compound & system & theory & remark & result \\
\hline
reaction Ta((CH3)3CN)(N(CH3)2)* → Ta(N(CH3)2)* + (CH3)3CN* on Al-terminated Al3Ta(110) precovered with 17.2 Al per nm² & 1.4 nm² surface supercell & RPBE//rev-vdW-DF2 & this method puts whole depositions too far uphill; the surface itself rearranges; an adsorbed state may be short-lived & Δ$_r$E for separately adsorbed species -0.39 eV \\
a-SiO$_2$ with F at an areal density of 4.1 × 10¹⁴ cm⁻² & etch step (*O)SiF3 + CHF3(g) → *OCHF2 + SiF4(g) (CHF3 breaking the last Si-O back bond; once the site has reacted with 2 HF), reaction site: Si, initial bonds to F: 1.56, 1.57 and 1.57 Å, to O: 1.60 Å, bond broken: 1.60 Å, cell area: 1.45 nm² & transition-state theory on RPBE//r2SCAN+rVV10 & r2SCAN+rVV10 missed its lab check on barriers; a lower path may exist; one patch of a glass that a learned potential made; one site of one small amorphous model; the surface is metastable, as it has a lower form & log10 reaction rate (s⁻¹ per free site, from gas, 1 Torr, 25 °C) -64.3; log10 reaction rate (s⁻¹ per free site, from gas, 1 Torr, 250 °C) -36.3; log10 reaction rate (s⁻¹ per free site, from gas, 1 Torr, 600 °C) -21.2 \\